Simulation summary

At the r2SCAN level, RbNaAl2H4 (P21/m) shows an atomic volume of 18.7 A^3/atom.

At the PBEsol+DMFT at 600 K, paramagnetic level, MnB2O4 (C2/c, monoclinic) (double counting: following, kelvin: 600) shows a paramagnetic DFT+DMFT gap of 6.2 eV, a maximum single-axis long-lived local moment of the paramagnetic phase from DMFT of 4.9 μ_B and a max. local √⟨m_z²⟩ (DMFT) of 4.89 μ_B.

At the r2SCAN level, Zn3CrTe4 (I213, cubic) shows an atomic volume of 29.1 A^3/atom.

At the r2SCAN level, Ba2YO3Cl (P4/nmm) shows a total magnetic moment per atom of 0.00 μ_B/atom.

At the r2SCAN level, barium orthotitanate (Ba2TiO4) (Cmcm, orthorhombic) shows a total magnetic moment per atom of 0.00 μ_B/atom.

At the r²SCAN+U level, MnTaWO6 (P42nm, tetragonal) shows a theoretical density of 8.16 g/cm3.

According to r2SCAN, Ba2Sr(O2)3 (P-62m, hexagonal) has a theoretical density of 4.51 g/cm3, a decomposition energy (negative if stable) of 84 meV per atom and a crystal binding energy relative to isolated atoms of 4.55 eV/atom.

At the r2SCAN level, Li5Mn3N4 (P-42m, tetragonal) shows an atomic volume of 9.6 A^3/atom.